First-principles data

Ge₄SSnTe₄ [R3̄m]; r²SCAN; lattice constant a 4.197 Å; c 51.37 Å; volumetric mass density 6.049 g/cm3; ⟨d_NN⟩ 2.937 Å; shortest bond length from Te to its first coordination sphere 2.976 Å; distance from tellurium to the furthest atom in its first coordination sphere 3.132 Å
Hg4ZnSe2Te3 [R3m], +3% shear strain between [0001] and [1-100]; SevenNet-0 (machine-learned potential); strain energy 0.766 meV atom⁻¹; stress in shear 0.249 GPa
IrTa₂ [I4/mmm], uniaxial strain ε = -2% along [001]; r²SCAN; D(E) averaged from about 0.2 eV below to about 0.2 eV above E_F 0.993 states/eV per atom; avg. Fermi velocity v_F 3.387 10⁵ m/s; strain energy 4.612 meV atom⁻¹; uniaxial stress (tension positive) -4.225 GPa
Fe₂K₂O₇Si₂ [P3̄1m]; PBE+U; calculated E_CBM − E_VBM over the mesh k-points only (may exceed the true E_g, taken as 0 if below 0.1 eV) 0.23 eV